Ni$_3$Mn (#166) by PBEsol+SOC -> magnetic moment 1.19 Bohr magnetons per atom [experimental value: Ni3Mn (phase not stated): saturation moment per atom = 1.02 μB]
MgCuN (P42/mmc) by MACE-MPA-0 (machine-learned potential) (remark: without LO-TO splitting) -> highest optical phonon frequency at Γ 855 1/cm
Al$_2$CuIr (#67) by MS1 -> N(E) within ~0.2 eV of E$_F$ 0.080 states/eV per atom
Al$_2$NP (#156), pressure: 7.5 GPa by vdW-DF3-opt1 -> volume per atom 14.3 A^3/atom